First-principles data

When gaseous AlCl2(PH3) (name: dichloro(phosphine)aluminium) is calculated with binary-encounter-Bethe (BEB) theory on G0W0 levels//ωB97X-D3(BJ) (remark: this method missed its lab check), the peak total electron-impact ionization cross section is 15.4 Å².

We ran binary-encounter-Bethe (BEB) theory on G0W0 levels//ωB97X-D3(BJ) on gaseous Hf(SiMe3)(OMe)3 (name: trimethoxo(trimethylsilyl)hafnium) (remark: not checked against measurements) and found that its peak total electron-impact ionization cross section is 33.7 Å² and its electron energy at the peak of the ionization cross section is 72 eV.